## Li2S (space group Fm-3m), same cell size and shape as Li2Se
PBE+D3(BJ) results
C44: 26.99 GPa
Poisson's ratio (Voigt–Reuss–Hill average): 0.082
speed of sound (longitudinal, polycrystalline): 6.407 km s⁻¹
aggregate shear-wave velocity V_S: 4.324 km s⁻¹
elastic-constant Debye temperature T_D: 549.3 K

## TiNi2Al (space group Fm-3m)
DFT-PBEsol results
C44: 105.0 GPa
Poisson's ratio (Voigt–Reuss–Hill average): 0.324
speed of sound (longitudinal, polycrystalline): 6.529 km s⁻¹
aggregate shear-wave velocity V_S: 3.332 km s⁻¹
elastic-constant Debye temperature T_D: 480.5 K
expt.: Debye temperature 411 K (Heusler)

## Cd3S2Se (space group I-4m2)
PET-MAD-S 1.6 (machine-learned potential) results
C44: 22.04 GPa
Poisson's ratio (Voigt–Reuss–Hill average): 0.381
speed of sound (longitudinal, polycrystalline): 3.889 km s⁻¹
aggregate shear-wave velocity V_S: 1.707 km s⁻¹
elastic-constant Debye temperature T_D: 192.6 K

## LaLuScAlO6 (space group R3)
MACE-MPA-0 (machine-learned potential) results
C44: 44.00 GPa
Poisson's ratio (Voigt–Reuss–Hill average): 0.281
speed of sound (longitudinal, polycrystalline): 5.745 km s⁻¹
aggregate shear-wave velocity V_S: 3.169 km s⁻¹
elastic-constant Debye temperature T_D: 447.9 K